According to PBEsol ΔSCF on r2SCAN+rVV10 geometries, an O atom (bonded to C and Si, and to Hf of the surface) of intact adsorbed SiMe3(OMe) on clean monoclinic HfO<sub>2</sub>(-111) slab (surface coverage 0.76 nm⁻²) (remark: its lab check passed, but had no case like this) has a binding energy E<sub>b</sub> of the oxygen 1s level with respect to the vacuum level of the surface without adsorbates (calibrated to one measured line) of 538.32 eV and a XPS chemical shift of O 1s from the substrate component of 2.67 eV.
At the PBEsol ΔSCF on r2SCAN+rVV10 geometries level, an O atom (in OH; bonded to H, and to C of the surface; accepting an H bond from O, donating an H bond to O) of reacted H2O (split into CH4O (with CH3 from the slab, with no bond to the surface) and H (on O)) on OCH<sub>3</sub>-terminated α-cristobalite SiO<sub>2</sub>(101) (4.9 OCH<sub>3</sub>/nm²) (surface coverage 0.61 nm⁻²) (remark: its lab check passed, but had no case like this; other products may be lower) shows a binding energy E<sub>b</sub> of the oxygen 1s level with respect to the vacuum level of the surface without adsorbates (calibrated to one measured line) of 537.75 eV and a XPS chemical shift of O 1s from the substrate component of 0.88 eV.